Relaxed structures from a DFT study of Al(dmap)I2 adsorbed on Al-terminated NiAl(100)

They can include metastable forms and reference structures, such as a clean host or a free molecule. Learned potentials proposed many of the starting structures, and made any amorphous part.

A slab (Al73C5H12I2NNi54O), relaxed in rev-vdW-DF2 with the first 72 atoms held:
148
Lattice="12.2214 0 0 0 12.2214 0 0 0 30" pbc="T T F"
Al 2.037 0 6
Al 6.111 0 6
Al 10.184 0 6
Al 0 2.037 6
Al 4.074 2.037 6
Al 8.148 2.037 6
Al 2.037 4.074 6
Al 6.111 4.074 6
Al 10.184 4.074 6
Al 0 6.111 6
Al 4.074 6.111 6
Al 8.148 6.111 6
Al 2.037 8.148 6
Al 6.111 8.148 6
Al 10.184 8.148 6
Al 0 10.184 6
Al 4.074 10.184 6
Al 8.148 10.184 6
Ni 0 0 7.44
Ni 4.074 0 7.44
Ni 8.148 0 7.44
Ni 2.037 2.037 7.44
Ni 6.111 2.037 7.44
Ni 10.184 2.037 7.44
Ni 0 4.074 7.44
Ni 4.074 4.074 7.44
Ni 8.148 4.074 7.44
Ni 2.037 6.111 7.44
Ni 6.111 6.111 7.44
Ni 10.184 6.111 7.44
Ni 0 8.148 7.44
Ni 4.074 8.148 7.44
Ni 8.148 8.148 7.44
Ni 2.037 10.184 7.44
Ni 6.111 10.184 7.44
Ni 10.184 10.184 7.44
Al 2.037 0 8.881
Al 6.111 0 8.881
Al 10.184 0 8.881
Al 0 2.037 8.881
Al 4.074 2.037 8.881
Al 8.148 2.037 8.881
Al 2.037 4.074 8.881
Al 6.111 4.074 8.881
Al 10.184 4.074 8.881
Al 0 6.111 8.881
Al 4.074 6.111 8.881
Al 8.148 6.111 8.881
Al 2.037 8.148 8.881
Al 6.111 8.148 8.881
Al 10.184 8.148 8.881
Al 0 10.184 8.881
Al 4.074 10.184 8.881
Al 8.148 10.184 8.881
Ni 0 0 10.321
Ni 4.074 0 10.321
Ni 8.148 0 10.321
Ni 2.037 2.037 10.321
Ni 6.111 2.037 10.321
Ni 10.184 2.037 10.321
Ni 0 4.074 10.321
Ni 4.074 4.074 10.321
Ni 8.148 4.074 10.321
Ni 2.037 6.111 10.321
Ni 6.111 6.111 10.321
Ni 10.184 6.111 10.321
Ni 0 8.148 10.321
Ni 4.074 8.148 10.321
Ni 8.148 8.148 10.321
Ni 2.037 10.184 10.321
Ni 6.111 10.184 10.321
Ni 10.184 10.184 10.321
Al 2.065 8.142 11.749
Al 10.18 0.014 11.78
Al 4.051 2.029 11.757
Al 8.143 2.046 11.752
Al 12.209 2.038 11.796
Al 2.023 4.067 11.787
Al 6.107 4.079 11.754
Al 10.199 4.067 11.763
Al 0.015 6.084 11.783
Al 4.091 6.108 11.786
Al 8.148 6.138 11.767
Al 6.128 8.143 11.804
Al 10.179 8.157 11.787
Al 0.002 10.201 11.765
Al 4.08 10.181 11.769
Al 8.149 10.171 11.779
Al 2.021 12.22 11.78
Al 6.093 12.217 11.752
Ni 0.039 8.135 13.126
Ni 4.056 0.011 13.231
Ni 8.107 0.022 13.173
Ni 6.062 2.013 13.209
Ni 4.07 4.036 13.205
Ni 8.164 4.104 13.184
Ni 10.192 6.124 13.202
Ni 2.054 10.166 13.25
Ni 6.132 10.2 13.215
Ni 10.174 10.189 13.217
Ni 2.019 2.022 13.271
Ni 10.146 2.056 13.316
Ni -0.001 4.065 13.327
Ni 2.056 6.109 13.276
Ni 6.163 6.104 13.301
Ni 4.069 8.144 13.281
Ni 12.185 12.212 13.265
Ni 8.211 8.179 13.405
Al 6.098 -0.001 14.621
Al 4.051 2.025 14.633
Al 8.085 2.041 14.568
Al 6.107 4.038 14.561
Al 2.062 4.078 14.647
Al 10.17 4.109 14.616
Al 4.108 6.072 14.621
Al 8.191 6.114 14.629
Al 2.019 8.139 14.601
Al 12.201 10.148 14.598
Al 4.101 10.206 14.601
Al 2.015 12.182 14.633
Al 10.128 12.213 14.645
Al 12.207 2.01 14.654
Al 12.217 6.131 14.694
Al 6.102 8.177 14.653
Al 10.316 8.161 14.737
Al 8.151 10.261 14.659
I 8.822 4.902 17.038
Al 11.588 7.505 17.029
I 2.09 8.364 17.295
H 8.982 9.231 17.485
H 10.847 10.706 17.456
O 11.596 6.336 18.337
H 9.012 7.721 18.434
C 9.328 8.772 18.423
C 11.194 10.292 18.414
N 10.807 8.868 18.495
H 0.064 10.386 18.467
H 10.733 10.862 19.239
H 8.873 9.303 19.277
C 11.212 6.717 19.637
C 11.31 8.247 19.75
H 10.158 6.407 19.811
H 0.147 8.534 19.852
H 0.921 6.307 20.524
H 11.995 4.945 20.583
H 10.753 8.639 20.621
C 12.087 6.035 20.68
H 11.79 6.322 21.701

A slab (Al73C5H12I2NNi54O), relaxed in rev-vdW-DF2 with the first 72 atoms held:
148
Lattice="12.2214 0 0 0 12.2214 0 0 0 30" pbc="T T F"
Al 2.037 0 6
Al 6.111 0 6
Al 10.184 0 6
Al 0 2.037 6
Al 4.074 2.037 6
Al 8.148 2.037 6
Al 2.037 4.074 6
Al 6.111 4.074 6
Al 10.184 4.074 6
Al 0 6.111 6
Al 4.074 6.111 6
Al 8.148 6.111 6
Al 2.037 8.148 6
Al 6.111 8.148 6
Al 10.184 8.148 6
Al 0 10.184 6
Al 4.074 10.184 6
Al 8.148 10.184 6
Ni 0 0 7.44
Ni 4.074 0 7.44
Ni 8.148 0 7.44
Ni 2.037 2.037 7.44
Ni 6.111 2.037 7.44
Ni 10.184 2.037 7.44
Ni 0 4.074 7.44
Ni 4.074 4.074 7.44
Ni 8.148 4.074 7.44
Ni 2.037 6.111 7.44
Ni 6.111 6.111 7.44
Ni 10.184 6.111 7.44
Ni 0 8.148 7.44
Ni 4.074 8.148 7.44
Ni 8.148 8.148 7.44
Ni 2.037 10.184 7.44
Ni 6.111 10.184 7.44
Ni 10.184 10.184 7.44
Al 2.037 0 8.881
Al 6.111 0 8.881
Al 10.184 0 8.881
Al 0 2.037 8.881
Al 4.074 2.037 8.881
Al 8.148 2.037 8.881
Al 2.037 4.074 8.881
Al 6.111 4.074 8.881
Al 10.184 4.074 8.881
Al 0 6.111 8.881
Al 4.074 6.111 8.881
Al 8.148 6.111 8.881
Al 2.037 8.148 8.881
Al 6.111 8.148 8.881
Al 10.184 8.148 8.881
Al 0 10.184 8.881
Al 4.074 10.184 8.881
Al 8.148 10.184 8.881
Ni 0 0 10.321
Ni 4.074 0 10.321
Ni 8.148 0 10.321
Ni 2.037 2.037 10.321
Ni 6.111 2.037 10.321
Ni 10.184 2.037 10.321
Ni 0 4.074 10.321
Ni 4.074 4.074 10.321
Ni 8.148 4.074 10.321
Ni 2.037 6.111 10.321
Ni 6.111 6.111 10.321
Ni 10.184 6.111 10.321
Ni 0 8.148 10.321
Ni 4.074 8.148 10.321
Ni 8.148 8.148 10.321
Ni 2.037 10.184 10.321
Ni 6.111 10.184 10.321
Ni 10.184 10.184 10.321
Al 0.013 2.025 11.778
Al 4.059 2.027 11.801
Al 8.146 2.035 11.759
Al 2.045 4.051 11.774
Al 6.119 4.078 11.766
Al 10.179 4.077 11.769
Al -0.001 6.125 11.759
Al 4.083 6.123 11.768
Al 8.157 6.096 11.768
Al 6.112 8.145 11.772
Al 10.197 8.145 11.769
Al 2.035 8.176 11.793
Al 0.007 10.193 11.809
Al 4.049 10.2 11.782
Al 8.136 10.183 11.769
Al 2.032 12.219 11.815
Al 6.089 12.219 11.784
Al 10.199 12.21 11.781
Ni 6.132 2.048 13.168
Ni 10.149 2.031 13.182
Ni 0.008 4.114 13.172
Ni 4.083 4.107 13.211
Ni 2.043 6.098 13.191
Ni 6.137 6.086 13.238
Ni 8.178 8.124 13.182
Ni 12.215 8.13 13.246
Ni 6.096 10.192 13.248
Ni 10.131 10.172 13.243
Ni 8.144 12.207 13.236
Ni 0.021 -0.001 13.344
Ni 8.151 4.067 13.277
Ni 10.196 6.104 13.259
Ni 4.086 8.156 13.255
Ni 4.026 0.018 13.371
Ni 2.054 2.012 13.371
Ni 2.006 10.232 13.435
Al 6.122 0.045 14.637
Al 10.165 0.005 14.633
Al 8.146 2.023 14.639
Al 12.146 2.115 14.552
Al 2.045 4.105 14.635
Al 6.109 4.059 14.648
Al 10.204 4.058 14.634
Al 0.02 6.095 14.642
Al 4.084 6.129 14.635
Al 8.164 6.113 14.636
Al 2.027 8.102 14.628
Al 6.169 8.114 14.604
Al 10.169 8.135 14.649
Al 4.104 10.162 14.586
Al 8.106 10.152 14.648
Al 4.157 2.105 14.669
Al 12.135 10.142 14.658
Al 2.001 0.035 14.781
O 1.953 0.088 16.745
H 1.704 2.151 16.743
H 11.718 1.243 17.207
I 4.574 9.65 17.437
C 1.631 1.329 17.482
H 3.675 1.766 17.876
Al 2.464 11.022 17.904
C 0.22 1.289 18.038
C 2.772 1.528 18.464
H 5.111 0.256 18.648
H 0.022 2.215 18.601
H 0.025 0.419 18.68
I 0.626 9.597 18.859
N 3.062 0.268 19.237
H 2.576 2.361 19.159
C 4.517 0.242 19.57
H 4.748 11.551 20.133
H 4.762 1.126 20.179
H 1.229 0.308 20.334
C 2.303 0.234 20.52
H 2.505 11.507 21.033
H 2.628 1.075 21.154

A slab (Al73C5H12I2NNi54O), relaxed in rev-vdW-DF2 with the first 72 atoms held:
148
Lattice="12.2214 0 0 0 12.2214 0 0 0 30" pbc="T T F"
Al 2.037 0 6
Al 6.111 0 6
Al 10.184 0 6
Al 0 2.037 6
Al 4.074 2.037 6
Al 8.148 2.037 6
Al 2.037 4.074 6
Al 6.111 4.074 6
Al 10.184 4.074 6
Al 0 6.111 6
Al 4.074 6.111 6
Al 8.148 6.111 6
Al 2.037 8.148 6
Al 6.111 8.148 6
Al 10.184 8.148 6
Al 0 10.184 6
Al 4.074 10.184 6
Al 8.148 10.184 6
Ni 0 0 7.44
Ni 4.074 0 7.44
Ni 8.148 0 7.44
Ni 2.037 2.037 7.44
Ni 6.111 2.037 7.44
Ni 10.184 2.037 7.44
Ni 0 4.074 7.44
Ni 4.074 4.074 7.44
Ni 8.148 4.074 7.44
Ni 2.037 6.111 7.44
Ni 6.111 6.111 7.44
Ni 10.184 6.111 7.44
Ni 0 8.148 7.44
Ni 4.074 8.148 7.44
Ni 8.148 8.148 7.44
Ni 2.037 10.184 7.44
Ni 6.111 10.184 7.44
Ni 10.184 10.184 7.44
Al 2.037 0 8.881
Al 6.111 0 8.881
Al 10.184 0 8.881
Al 0 2.037 8.881
Al 4.074 2.037 8.881
Al 8.148 2.037 8.881
Al 2.037 4.074 8.881
Al 6.111 4.074 8.881
Al 10.184 4.074 8.881
Al 0 6.111 8.881
Al 4.074 6.111 8.881
Al 8.148 6.111 8.881
Al 2.037 8.148 8.881
Al 6.111 8.148 8.881
Al 10.184 8.148 8.881
Al 0 10.184 8.881
Al 4.074 10.184 8.881
Al 8.148 10.184 8.881
Ni 0 0 10.321
Ni 4.074 0 10.321
Ni 8.148 0 10.321
Ni 2.037 2.037 10.321
Ni 6.111 2.037 10.321
Ni 10.184 2.037 10.321
Ni 0 4.074 10.321
Ni 4.074 4.074 10.321
Ni 8.148 4.074 10.321
Ni 2.037 6.111 10.321
Ni 6.111 6.111 10.321
Ni 10.184 6.111 10.321
Ni 0 8.148 10.321
Ni 4.074 8.148 10.321
Ni 8.148 8.148 10.321
Ni 2.037 10.184 10.321
Ni 6.111 10.184 10.321
Ni 10.184 10.184 10.321
Al 2.041 0.002 11.768
Al 6.117 0.003 11.796
Al 0.01 2.048 11.758
Al 4.063 2.035 11.777
Al 8.135 2.033 11.775
Al 2.02 4.059 11.78
Al 6.096 4.082 11.772
Al 10.183 4.071 11.764
Al 0 6.097 11.772
Al 4.072 6.112 11.773
Al 8.139 6.127 11.773
Al 2.05 8.133 11.769
Al 6.111 8.15 11.768
Al 10.188 8.154 11.785
Al 0.001 10.178 11.771
Al 4.097 10.185 11.775
Al 8.155 10.194 11.795
Al 10.18 12.218 11.756
Ni 4.067 0.018 13.23
Ni 12.21 0.028 13.203
Ni 10.206 2.025 13.204
Ni 4.049 4.061 13.205
Ni 8.111 4.092 13.199
Ni 2.013 6.091 13.215
Ni 10.193 6.101 13.181
Ni 2.06 10.151 13.187
Ni 8.165 0.001 13.303
Ni 2.009 2.024 13.326
Ni 6.092 2.06 13.289
Ni 12.205 4.051 13.326
Ni 6.097 6.144 13.287
Ni 0.029 8.13 13.252
Ni 4.109 8.142 13.285
Ni 8.131 8.184 13.273
Ni 6.158 10.163 13.298
Ni 10.195 10.192 13.277
Al 10.209 0.01 14.616
Al 4.058 2.043 14.642
Al 12.196 2.018 14.635
Al 8.159 2.07 14.599
Al 2.046 4.09 14.647
Al 6.088 4.111 14.629
Al 10.124 4.081 14.602
Al 4.032 6.077 14.613
Al 8.184 6.118 14.61
Al 12.202 6.109 14.647
Al 2.065 8.133 14.631
Al 10.192 8.12 14.632
Al 0.036 10.188 14.599
Al 4.077 10.213 14.601
Al 2.025 12.159 14.603
Al 6.103 12.218 14.641
Al 6.116 8.143 14.659
Al 8.202 10.204 14.748
I 11.167 1.081 17.068
Al 8.097 9.903 17.272
I 5.9 8.149 17.406
H 11.144 9.075 17.474
H 9.814 7.091 17.592
C 10.731 9.441 18.426
H 10.706 10.538 18.398
O 7.898 11.114 18.515
C 9.432 7.413 18.572
N 9.36 8.893 18.605
H 8.432 6.989 18.719
H 11.38 9.11 19.255
H 10.111 7.051 19.363
C 8.431 10.857 19.799
C 8.778 9.362 19.897
H 9.359 11.455 19.927
H 7.853 8.786 20.059
H 9.477 9.147 20.725
H 7.219 0.11 20.798
H 6.507 10.698 20.773
C 7.446 11.261 20.886
H 7.858 11.072 21.89

A slab (Al73C5H12I2NNi54O), relaxed in rev-vdW-DF2 with the first 72 atoms held:
148
Lattice="12.2214 0 0 0 12.2214 0 0 0 30" pbc="T T F"
Al 2.037 0 6
Al 6.111 0 6
Al 10.184 0 6
Al 0 2.037 6
Al 4.074 2.037 6
Al 8.148 2.037 6
Al 2.037 4.074 6
Al 6.111 4.074 6
Al 10.184 4.074 6
Al 0 6.111 6
Al 4.074 6.111 6
Al 8.148 6.111 6
Al 2.037 8.148 6
Al 6.111 8.148 6
Al 10.184 8.148 6
Al 0 10.184 6
Al 4.074 10.184 6
Al 8.148 10.184 6
Ni 0 0 7.44
Ni 4.074 0 7.44
Ni 8.148 0 7.44
Ni 2.037 2.037 7.44
Ni 6.111 2.037 7.44
Ni 10.184 2.037 7.44
Ni 0 4.074 7.44
Ni 4.074 4.074 7.44
Ni 8.148 4.074 7.44
Ni 2.037 6.111 7.44
Ni 6.111 6.111 7.44
Ni 10.184 6.111 7.44
Ni 0 8.148 7.44
Ni 4.074 8.148 7.44
Ni 8.148 8.148 7.44
Ni 2.037 10.184 7.44
Ni 6.111 10.184 7.44
Ni 10.184 10.184 7.44
Al 2.037 0 8.881
Al 6.111 0 8.881
Al 10.184 0 8.881
Al 0 2.037 8.881
Al 4.074 2.037 8.881
Al 8.148 2.037 8.881
Al 2.037 4.074 8.881
Al 6.111 4.074 8.881
Al 10.184 4.074 8.881
Al 0 6.111 8.881
Al 4.074 6.111 8.881
Al 8.148 6.111 8.881
Al 2.037 8.148 8.881
Al 6.111 8.148 8.881
Al 10.184 8.148 8.881
Al 0 10.184 8.881
Al 4.074 10.184 8.881
Al 8.148 10.184 8.881
Ni 0 0 10.321
Ni 4.074 0 10.321
Ni 8.148 0 10.321
Ni 2.037 2.037 10.321
Ni 6.111 2.037 10.321
Ni 10.184 2.037 10.321
Ni 0 4.074 10.321
Ni 4.074 4.074 10.321
Ni 8.148 4.074 10.321
Ni 2.037 6.111 10.321
Ni 6.111 6.111 10.321
Ni 10.184 6.111 10.321
Ni 0 8.148 10.321
Ni 4.074 8.148 10.321
Ni 8.148 8.148 10.321
Ni 2.037 10.184 10.321
Ni 6.111 10.184 10.321
Ni 10.184 10.184 10.321
Al 2.028 0.004 11.772
Al 6.119 0.007 11.758
Al 8.132 2.016 11.779
Al 12.202 2.04 11.759
Al 4.067 2.052 11.78
Al 2.036 4.095 11.778
Al 6.101 4.06 11.786
Al 10.177 4.068 11.757
Al 0.012 6.115 11.777
Al 4.088 6.115 11.78
Al 8.145 6.097 11.772
Al 6.119 8.137 11.782
Al 10.207 8.14 11.767
Al 2.058 8.16 11.787
Al 0.007 10.202 11.776
Al 4.069 10.177 11.766
Al 8.151 10.178 11.771
Al 10.168 12.218 11.776
Ni 12.197 0.031 13.248
Ni 10.16 2.027 13.229
Ni 1.981 2.065 13.201
Ni 8.158 4.045 13.192
Ni 12.177 4.085 13.203
Ni 10.198 6.083 13.249
Ni 8.221 8.095 13.221
Ni 0.044 8.164 13.201
Ni 6.092 10.217 13.195
Ni 10.186 10.179 13.215
Ni 4.091 12.211 13.218
Ni 6.09 1.988 13.306
Ni 4.059 4.102 13.3
Ni 6.115 6.091 13.302
Ni 2.078 6.162 13.275
Ni 4.077 8.14 13.337
Ni 2.048 10.204 13.29
Ni 8.129 12.2 13.329
Al 2.029 0.041 14.603
Al 4.001 2.047 14.606
Al 8.154 2.047 14.642
Al 12.19 2.067 14.628
Al 6.141 4.03 14.617
Al 1.975 4.093 14.611
Al 10.17 4.059 14.643
Al 0.021 6.119 14.635
Al 8.163 6.07 14.636
Al 10.254 8.14 14.626
Al 6.181 8.177 14.582
Al 8.157 10.118 14.596
Al 4.087 10.187 14.63
Al 12.204 10.206 14.636
Al 6.093 12.193 14.648
Al 10.18 12.206 14.639
Al 4.094 6.109 14.669
Al 1.994 8.189 14.727
I 5.112 11.229 17.046
Al 2.14 8.004 17.251
I 4.189 6.079 17.428
H 11.259 7.625 17.538
H 0.079 5.48 17.662
H 11.926 9.03 18.413
C 11.74 7.949 18.472
O 2.522 9.218 18.45
C 0.528 5.757 18.628
N 0.801 7.213 18.637
H 1.467 5.205 18.751
H 11.071 7.736 19.323
H 12.052 5.496 19.441
C 2.026 9.05 19.762
C 1.479 7.619 19.904
H 1.198 9.772 19.928
H 2.319 6.921 20.054
H 3.96 8.636 20.637
H 3.481 10.351 20.678
H 0.781 7.519 20.754
C 3.114 9.323 20.792
H 2.735 9.198 21.818

A slab (Al73C5H12I2NNi54O), relaxed in rev-vdW-DF2 with the first 72 atoms held:
148
Lattice="12.2214 0 0 0 12.2214 0 0 0 30" pbc="T T F"
Al 2.037 0 6
Al 6.111 0 6
Al 10.184 0 6
Al 0 2.037 6
Al 4.074 2.037 6
Al 8.148 2.037 6
Al 2.037 4.074 6
Al 6.111 4.074 6
Al 10.184 4.074 6
Al 0 6.111 6
Al 4.074 6.111 6
Al 8.148 6.111 6
Al 2.037 8.148 6
Al 6.111 8.148 6
Al 10.184 8.148 6
Al 0 10.184 6
Al 4.074 10.184 6
Al 8.148 10.184 6
Ni 0 0 7.44
Ni 4.074 0 7.44
Ni 8.148 0 7.44
Ni 2.037 2.037 7.44
Ni 6.111 2.037 7.44
Ni 10.184 2.037 7.44
Ni 0 4.074 7.44
Ni 4.074 4.074 7.44
Ni 8.148 4.074 7.44
Ni 2.037 6.111 7.44
Ni 6.111 6.111 7.44
Ni 10.184 6.111 7.44
Ni 0 8.148 7.44
Ni 4.074 8.148 7.44
Ni 8.148 8.148 7.44
Ni 2.037 10.184 7.44
Ni 6.111 10.184 7.44
Ni 10.184 10.184 7.44
Al 2.037 0 8.881
Al 6.111 0 8.881
Al 10.184 0 8.881
Al 0 2.037 8.881
Al 4.074 2.037 8.881
Al 8.148 2.037 8.881
Al 2.037 4.074 8.881
Al 6.111 4.074 8.881
Al 10.184 4.074 8.881
Al 0 6.111 8.881
Al 4.074 6.111 8.881
Al 8.148 6.111 8.881
Al 2.037 8.148 8.881
Al 6.111 8.148 8.881
Al 10.184 8.148 8.881
Al 0 10.184 8.881
Al 4.074 10.184 8.881
Al 8.148 10.184 8.881
Ni 0 0 10.321
Ni 4.074 0 10.321
Ni 8.148 0 10.321
Ni 2.037 2.037 10.321
Ni 6.111 2.037 10.321
Ni 10.184 2.037 10.321
Ni 0 4.074 10.321
Ni 4.074 4.074 10.321
Ni 8.148 4.074 10.321
Ni 2.037 6.111 10.321
Ni 6.111 6.111 10.321
Ni 10.184 6.111 10.321
Ni 0 8.148 10.321
Ni 4.074 8.148 10.321
Ni 8.148 8.148 10.321
Ni 2.037 10.184 10.321
Ni 6.111 10.184 10.321
Ni 10.184 10.184 10.321
Al 10.177 0.01 11.77
Al 4.068 2.043 11.771
Al 8.16 2.04 11.773
Al 12.214 2.026 11.761
Al 2.034 4.082 11.789
Al 6.119 4.079 11.787
Al 10.174 4.069 11.768
Al 0.004 6.115 11.758
Al 4.093 6.122 11.774
Al 8.139 6.102 11.779
Al 6.098 8.141 11.781
Al 10.196 8.143 11.769
Al 2.05 8.158 11.777
Al 0 10.18 11.767
Al 4.064 10.179 11.791
Al 8.147 10.192 11.752
Al 2.043 12.213 11.778
Al 6.106 12.207 11.754
Ni 6.106 1.994 13.13
Ni 2.058 2.024 13.239
Ni 12.18 4.043 13.215
Ni 0.009 8.166 13.244
Ni 8.166 8.169 13.164
Ni 6.111 10.197 13.197
Ni 10.152 10.201 13.246
Ni 8.149 12.203 13.243
Ni 12.218 12.204 13.171
Ni 4.065 0.014 13.27
Ni 10.17 2.058 13.305
Ni 4.046 4.103 13.275
Ni 8.203 4.081 13.316
Ni 2.119 6.13 13.276
Ni 6.108 6.099 13.299
Ni 10.161 6.08 13.277
Ni 2.036 10.198 13.312
Ni 4.075 8.148 13.353
Al 0.016 6.099 14.51
Al 6.112 0.01 14.624
Al 10.192 0.012 14.628
Al 0.01 1.978 14.593
Al 8.097 2.004 14.615
Al 4.115 2.065 14.648
Al 6.143 3.979 14.597
Al 8.129 6.166 14.633
Al 10.18 8.142 14.609
Al 2.006 8.164 14.626
Al 6.173 8.196 14.622
Al 4.109 10.205 14.648
Al 8.129 10.171 14.627
Al 12.179 10.219 14.612
Al 2.013 0.015 14.664
Al 1.94 4.012 14.659
Al 10.219 4.069 14.703
Al 4.154 6.107 14.673
O 3.953 5.93 16.533
Al 2.221 5.304 16.813
H 5.857 5.317 17.068
I 10.501 4.165 17.344
I 1.303 7.774 17.468
C 4.925 5.65 17.572
H 4.58 3.544 17.694
H 5.723 7.64 17.704
H 2.584 2.538 17.755
C 4.399 4.424 18.333
C 5.233 6.909 18.365
N 2.917 4.474 18.575
C 2.381 3.086 18.687
H 1.294 3.131 18.836
H 4.329 7.385 18.768
H 5.925 6.677 19.189
H 4.932 4.278 19.288
H 2.855 2.568 19.536
C 2.582 5.211 19.821
H 2.966 6.234 19.775
H 1.49 5.249 19.932
H 3.02 4.69 20.689

A slab (Al73C5H12I2NNi54O), relaxed in rev-vdW-DF2 with the first 72 atoms held:
148
Lattice="12.2214 0 0 0 12.2214 0 0 0 30" pbc="T T F"
Al 2.037 0 6
Al 6.111 0 6
Al 10.184 0 6
Al 0 2.037 6
Al 4.074 2.037 6
Al 8.148 2.037 6
Al 2.037 4.074 6
Al 6.111 4.074 6
Al 10.184 4.074 6
Al 0 6.111 6
Al 4.074 6.111 6
Al 8.148 6.111 6
Al 2.037 8.148 6
Al 6.111 8.148 6
Al 10.184 8.148 6
Al 0 10.184 6
Al 4.074 10.184 6
Al 8.148 10.184 6
Ni 0 0 7.44
Ni 4.074 0 7.44
Ni 8.148 0 7.44
Ni 2.037 2.037 7.44
Ni 6.111 2.037 7.44
Ni 10.184 2.037 7.44
Ni 0 4.074 7.44
Ni 4.074 4.074 7.44
Ni 8.148 4.074 7.44
Ni 2.037 6.111 7.44
Ni 6.111 6.111 7.44
Ni 10.184 6.111 7.44
Ni 0 8.148 7.44
Ni 4.074 8.148 7.44
Ni 8.148 8.148 7.44
Ni 2.037 10.184 7.44
Ni 6.111 10.184 7.44
Ni 10.184 10.184 7.44
Al 2.037 0 8.881
Al 6.111 0 8.881
Al 10.184 0 8.881
Al 0 2.037 8.881
Al 4.074 2.037 8.881
Al 8.148 2.037 8.881
Al 2.037 4.074 8.881
Al 6.111 4.074 8.881
Al 10.184 4.074 8.881
Al 0 6.111 8.881
Al 4.074 6.111 8.881
Al 8.148 6.111 8.881
Al 2.037 8.148 8.881
Al 6.111 8.148 8.881
Al 10.184 8.148 8.881
Al 0 10.184 8.881
Al 4.074 10.184 8.881
Al 8.148 10.184 8.881
Ni 0 0 10.321
Ni 4.074 0 10.321
Ni 8.148 0 10.321
Ni 2.037 2.037 10.321
Ni 6.111 2.037 10.321
Ni 10.184 2.037 10.321
Ni 0 4.074 10.321
Ni 4.074 4.074 10.321
Ni 8.148 4.074 10.321
Ni 2.037 6.111 10.321
Ni 6.111 6.111 10.321
Ni 10.184 6.111 10.321
Ni 0 8.148 10.321
Ni 4.074 8.148 10.321
Ni 8.148 8.148 10.321
Ni 2.037 10.184 10.321
Ni 6.111 10.184 10.321
Ni 10.184 10.184 10.321
Al 4.079 6.107 11.736
Al 2.028 0.004 11.783
Al 6.114 0 11.778
Al 4.062 2.037 11.77
Al 8.136 2.031 11.767
Al 12.215 2.026 11.773
Al 2.044 4.08 11.764
Al 6.114 4.061 11.777
Al 10.172 4.08 11.762
Al 8.157 6.12 11.772
Al 12.218 6.136 11.779
Al 2.013 8.163 11.772
Al 6.138 8.151 11.767
Al 10.193 8.159 11.823
Al 4.079 10.192 11.75
Al 8.175 10.169 11.804
Al 12.199 10.18 11.818
Al 10.184 12.187 11.793
Ni 2.109 6.137 13.149
Ni 6.039 2.032 13.248
Ni 2.037 2.07 13.231
Ni 12.194 4.059 13.159
Ni 6.055 6.112 13.156
Ni 4.086 8.152 13.211
Ni 2.09 10.191 13.198
Ni 6.085 10.167 13.198
Ni 8.172 12.212 13.239
Ni 12.174 0.042 13.291
Ni 10.176 2.023 13.279
Ni 4.071 4.077 13.28
Ni 8.181 4.056 13.263
Ni 10.194 6.102 13.338
Ni 8.201 8.168 13.339
Ni 4.08 12.219 13.265
Ni 12.168 8.161 13.392
Ni 10.186 10.096 13.522
Al 8.043 6.092 14.52
Al 2.037 0.008 14.626
Al 4.03 2.037 14.648
Al 8.083 2.022 14.561
Al 2.007 4.121 14.625
Al 6.116 4.085 14.63
Al 10.207 4.066 14.634
Al 0.124 6.056 14.555
Al 4.08 6.126 14.627
Al 2.066 8.144 14.613
Al 6.102 8.129 14.616
Al 0.105 10.241 14.625
Al 4.083 10.175 14.621
Al 6.121 12.204 14.633
Al 10.157 0.006 14.687
Al 0.062 2.062 14.66
Al 8.06 10.211 14.656
Al 10.18 8.011 14.849
O 10.327 4.122 16.532
H 8.868 5.561 16.605
Al 11.561 2.774 16.973
H 11.623 6.138 17.064
N 10.225 7.727 17.052
H 0.012 8.419 17.186
C 9.675 5.195 17.281
H 8.118 7.443 17.294
H 10.982 9.702 17.277
I 9.886 0.535 17.442
H 8.672 9.129 17.387
C 10.65 6.36 17.54
C 11.242 8.679 17.583
C 8.921 8.094 17.666
H 8.317 3.824 18.239
C 9.007 4.633 18.52
H 10.838 6.45 18.626
H 11.264 8.629 18.686
H 8.989 8.021 18.765
H 8.426 5.422 19.021
I 0.492 3.397 19.159
H 9.749 4.244 19.232
